We ran PBE0-D3(BJ)//ωB97X-D3(BJ) on the gas-phase protolysis Ti(N(CH3)2)2Cl2 + HCOOH → Ti(N(CH3)2)2(HCOO)Cl + HCl (remark: the same calculation in ωB97M-V missed its lab check on transition metals' reaction enthalpies) and found that its enthalpy of reaction at 298 K is 20.3 kJ mol⁻¹. When the protolytic elimination of HCl from W(OH)Cl₅ + H₂O to form W(OH)₂Cl₄ in the gas phase is calculated with PW6B95-D3(BJ)//ωB97X-D3(BJ) (remark: the same calculation in ωB97M-V missed its lab check on transition metals' reaction enthalpies), the enthalpy of reaction at 298 K is -19.3 kJ mol⁻¹. We ran ωB97M-V//ωB97X-D3(BJ) on the abstraction reaction Ti(CH₃)Cl₃ + CH₃ → Ti(CH₂)Cl₃ + CH₄ in the gas phase (remark: this method missed its lab check on transition metals' reaction enthalpies) and found that its enthalpy of reaction at 298 K is -23.3 kJ mol⁻¹, its Gibbs free energy of reaction at 100 °C and 1 bar is -29.5 kJ mol⁻¹, its Gibbs free energy of reaction at 200 °C and 1 bar is -30.5 kJ mol⁻¹, its Gibbs free energy of reaction at 300 °C and 1 bar is -31.4 kJ mol⁻¹ and its Gibbs free energy of reaction at 400 °C and 1 bar is -32.0 kJ mol⁻¹. When the gas-phase protolysis Ta(CH3O)2F3 + CH3OH → Ta(CH3O)3F2 + HF is calculated with PBE0-D3(BJ)//ωB97X-D3(BJ) (remark: the same calculation in ωB97M-V missed its lab check on transition metals' reaction enthalpies), the enthalpy of reaction at 298 K is 24.4 kJ mol⁻¹. We ran ωB97M-V//ωB97X-D3(BJ) on the protolytic elimination of HCl from PtCl₂(CO)₂ + H₂O₂ to form Pt(OOH)Cl(CO)₂ in the gas phase (remark: this method missed its lab check on transition metals' reaction enthalpies) and found that its enthalpy of reaction at 298 K is 60.7 kJ mol⁻¹, its Gibbs free energy of reaction at 100 °C and 1 bar is 64.2 kJ mol⁻¹, its Gibbs free energy of reaction at 200 °C and 1 bar is 65.1 kJ mol⁻¹, its Gibbs free energy of reaction at 300 °C and 1 bar is 65.8 kJ mol⁻¹ and its Gibbs free energy of reaction at 400 °C and 1 bar is 66.4 kJ mol⁻¹. We ran ωB97M-V//ωB97X-D3(BJ) on the protolytic elimination of HF from RuHF₄ + H₂ to form RuH₂F₃ in the gas phase (remark: this method missed its lab check on transition metals' reaction enthalpies; a species has a lower, rearranged form; a species is a high-lying doublet, not what would really form) and found that its enthalpy of reaction at 298 K is 74.4 kJ mol⁻¹, its Gibbs free energy of reaction at 100 °C and 1 bar is 62.5 kJ mol⁻¹, its Gibbs free energy of reaction at 200 °C and 1 bar is 59.7 kJ mol⁻¹, its Gibbs free energy of reaction at 300 °C and 1 bar is 57.1 kJ mol⁻¹ and its Gibbs free energy of reaction at 400 °C and 1 bar is 54.6 kJ mol⁻¹. We ran PW6B95-D3(BJ)//ωB97X-D3(BJ) on the vapor-phase reaction Cp₂MoH₂ + TiCl₄ ⟶ Cp₂Mo(H)Cl + TiHCl₃ (remark: not checked against measurements) and found that its enthalpy of reaction at 298 K is 107.9 kJ mol⁻¹. When the gas-phase insertion Ni(tmeda)Cl2 + SiCl2 → Ni(SiCl3)(tmeda)Cl (tmeda: tetramethylethylenediamine) is calculated with PBE0-D3(BJ)//ωB97X-D3(BJ) (remark: the same calculation in ωB97M-V missed its lab check on transition metals' reaction enthalpies; a ground state's spin is unsure), the enthalpy of reaction at 298 K is -155.6 kJ mol⁻¹. When the gas-phase abstraction Mo(PhMe)2 + OH → Mo(cyclo[C(CH2)CHCHCHCHCH])(PhMe) + H2O is calculated with r²SCAN-D4//ωB97X-D3(BJ) (remark: the same calculation in ωB97M-V missed its lab check on transition metals' reaction enthalpies), the enthalpy of reaction at 298 K is -129.2 kJ mol⁻¹. We ran r²SCAN-D4//ωB97X-D3(BJ) (ωB97X-V for some structures) on the gas-phase addition MoO2(acac)2 + SiH2Cl2 → MoO(SiH2ClO)(acac)2Cl (acac: acetylacetonate) (remark: not checked against measurements) and found that its enthalpy of reaction at 298 K is -11.0 kJ mol⁻¹. We ran CCSD(T)//ωB97X-D3(BJ) on the protolytic elimination of HBr from ScBr₂Cl + HCl to form ScBrCl₂ in the gas phase (remark: the same calculation in ωB97M-V missed its lab check on transition metals' reaction enthalpies) and found that its enthalpy of reaction at 298 K is 2.6 kJ mol⁻¹. We ran PBE0-D3(BJ)//ωB97X-D3(BJ) on the vapor-phase conversion of NbF₅ and SiCl(CH₃)₃ into NbClF₄ and SiF(CH₃)₃ by exchange of ligands (remark: not checked against measurements) and found that its enthalpy of reaction at 298 K is -8.7 kJ mol⁻¹. When the vapor-phase conversion of SnH₂(CH₃)₂ and SiH₄ into SnH₃(CH₃) and SiH₃CH₃ by exchange of ligands is calculated with PBE0-D3(BJ)//ωB97X-D3(BJ) (remark: not checked against measurements), the enthalpy of reaction at 298 K is -19.2 kJ mol⁻¹. We ran PW6B95-D3(BJ)//ωB97X-D3(BJ) on the protolytic elimination of CH₄ from BI(CH₃)₂ + HI to form BI₂CH₃ in the gas phase and found that its enthalpy of reaction at 298 K is -53.5 kJ mol⁻¹. When the insertion reaction TaI₅ + SiHCl → Ta(SiHClI)I₄ in the gas phase is calculated with PW6B95-D3(BJ)//ωB97X-D3(BJ) (remark: the same calculation in ωB97M-V missed its lab check on transition metals' reaction enthalpies; the bond is only partly broken in the product), the enthalpy of reaction at 298 K is -202.6 kJ mol⁻¹. We ran CCSD(T)//ωB97X-D3(BJ) on the protolytic elimination of HF from SiH₂F₂ + H₂ to form SiH₃F in the gas phase and found that its enthalpy of reaction at 298 K is 140.5 kJ mol⁻¹. When the protolytic elimination of HCl from YCl₃ + H₂O₂ to form Y(OOH)Cl₂ in the gas phase is calculated with PW6B95-D3(BJ)//ωB97X-D3(BJ) (remark: the same calculation in ωB97M-V missed its lab check on transition metals' reaction enthalpies), the enthalpy of reaction at 298 K is 3.5 kJ mol⁻¹. When the gas-phase silylation Sc(Me-amd)3 + SiH4 → Sc(Me-amd)2(SiH3) + HMe-amd (HMe-amd: N,N'-dimethylacetamidine, Me-amd: N,N'-dimethylacetamidinate) is calculated with ωB97M-V//ωB97X-D3(BJ) (remark: not checked against measurements), the enthalpy of reaction at 298 K is 174.0 kJ mol⁻¹, the Gibbs free energy of reaction at 100 °C and 1 bar is 144.2 kJ mol⁻¹, the Gibbs free energy of reaction at 200 °C and 1 bar is 135.7 kJ mol⁻¹, the Gibbs free energy of reaction at 300 °C and 1 bar is 127.0 kJ mol⁻¹ and the Gibbs free energy of reaction at 400 °C and 1 bar is 118.3 kJ mol⁻¹. When the protolytic elimination of HCl from Al(CH₃)₂Cl + CH₃SH to form Al(CH₃S)(CH₃)₂ in the gas phase is calculated with PBE0-D3(BJ)//ωB97X-D3(BJ), the enthalpy of reaction at 298 K is 57.8 kJ mol⁻¹. When the gas-phase protolysis Ir(Me-amd)(CO)2 + HCOOH → Ir(HCOO)(CO)2 + HMe-amd (HMe-amd: N,N'-dimethylacetamidine, Me-amd: N,N'-dimethylacetamidinate) is calculated with PW6B95-D3(BJ)//ωB97X-D3(BJ) (remark: the same calculation in ωB97M-V missed its lab check on transition metals' reaction enthalpies), the enthalpy of reaction at 298 K is 32.0 kJ mol⁻¹. When the gas-phase ligand exchange TiCpCl3 + Al(CH3)3 → Ti(CH3)Cl3 + Al(CH3)2Cp is calculated with PBE0-D3(BJ)//ωB97X-D3(BJ) (remark: not checked against measurements), the enthalpy of reaction at 298 K is 97.0 kJ mol⁻¹. When the vapor-phase conversion of GeCl₂(CH₃)₂ and Al(CH₃)₃ into GeCl(CH₃)₃ and Al(CH₃)₂Cl by exchange of ligands is calculated with PBE0-D3(BJ)//ωB97X-D3(BJ) (remark: not checked against measurements), the enthalpy of reaction at 298 K is -82.2 kJ mol⁻¹. When the gas-phase reaction Pt(acac)2 + NH₂ → Pt(CH₃C(O)CHC(CH₂)O)(acac) + NH₃ (acac: acetylacetonate) is calculated with r²SCAN-D4//ωB97X-D3(BJ) (remark: the same calculation in ωB97M-V missed its lab check on transition metals' reaction enthalpies), the enthalpy of reaction at 298 K is -61.5 kJ mol⁻¹. When the gas-phase silylation Sc(Me-amd)Cp2 + SiH4 → Sc(SiH3)Cp2 + HMe-amd (HMe-amd: N,N'-dimethylacetamidine, Me-amd: N,N'-dimethylacetamidinate) is calculated with r²SCAN-D4//ωB97X-D3(BJ) (remark: not checked against measurements), the enthalpy of reaction at 298 K is 182.7 kJ mol⁻¹. We ran PW6B95-D3(BJ)//ωB97X-D3(BJ) on the vapor-phase conversion of Hf(CH₃O)₄ and SiH₂Cl₂ into Hf(CH₃O)₃Cl and SiH₂ClOCH₃ by exchange of ligands (remark: not checked against measurements) and found that its enthalpy of reaction at 298 K is -50.8 kJ mol⁻¹. When the gas-phase reaction IrHF2 → IrF + HF is calculated with CCSD(T)//PBE0-D3(BJ) (remark: not checked against measurements; spin-orbit coupling is treated only roughly; the program warned about an electronic state), the reaction enthalpy at 298 K is 201.9 kJ mol⁻¹. We ran PBE0-D3(BJ)//ωB97X-D3(BJ) on the vapor-phase conversion of Al(CH₃)₂Cl and SiH(CH₃)₃ into AlH(CH₃)₂ and SiCl(CH₃)₃ by exchange of ligands (remark: not checked against measurements) and found that its enthalpy of reaction at 298 K is 57.5 kJ mol⁻¹. We ran ωB97M-V//ωB97X-D3(BJ) on the gas-phase ligand exchange MoF5 + TiCl4 → MoClF4 + TiCl3F (remark: not checked against measurements) and found that its enthalpy of reaction at 298 K is -27.6 kJ mol⁻¹, its Gibbs free energy of reaction at 100 °C and 1 bar is -30.0 kJ mol⁻¹, its Gibbs free energy of reaction at 200 °C and 1 bar is -31.1 kJ mol⁻¹, its Gibbs free energy of reaction at 300 °C and 1 bar is -32.3 kJ mol⁻¹ and its Gibbs free energy of reaction at 400 °C and 1 bar is -33.6 kJ mol⁻¹. We ran PW6B95-D3(BJ)//ωB97X-D3(BJ) on the gas-phase reaction Hf(MeCp)2(CH3)2 + SiH3OSiOSiH3 → Hf(Si(CH3)(OSiH3)2)(MeCp)2(CH3) (second reactant: a molecular model of a twofold Si, which is a silylene; surface modeled: silica) (remark: not checked against measurements) and found that its enthalpy of reaction at 298 K is -175.2 kJ mol⁻¹. We ran PBE0-D3(BJ)//ωB97X-D3(BJ) on the vapor-phase conversion of GaF₃ and In(CH₃)₃ into Ga(CH₃)F₂ and In(CH₃)₂F by exchange of ligands (remark: not checked against measurements) and found that its enthalpy of reaction at 298 K is -63.3 kJ mol⁻¹. We ran r²SCAN-D4//ωB97X-D3(BJ) on the gas-phase oxidative addition Ir(Me-amd)(CO) + H2 → IrH2(Me-amd)(CO) (Me-amd: N,N'-dimethylacetamidinate) (remark: the same calculation in ωB97M-V missed its lab check on transition metals' reaction enthalpies) and found that its enthalpy of reaction at 298 K is -186.8 kJ mol⁻¹. We ran optB88-vdW//PBE0-D3(BJ) on the gas-phase reaction Zn(C2H5)2 → ZnH(C2H5) + C2H4 (remark: the same calculation in ωB97M-V missed its lab check) and found that its reaction enthalpy at 298 K is 94.5 kJ mol⁻¹.